bare a-Al2O3, surface Al atom (bonded to 3 O, and to Cl of the adsorbate; 0.2 Å below the adsorbate-free surface's top heavy atom) beside intact adsorbed AlMe2Cl, surface concentration Γ = 0.90 nm⁻² by r²SCAN+rVV10 (remark: one small patch, and a learned potential made the glass; at best metastable, as a reacted form is lower) => shortest bond length Al-O 1.69 Å, longest bond length Al-O 1.77 Å, bond length Al-Cl (to the adsorbate) 2.25 Å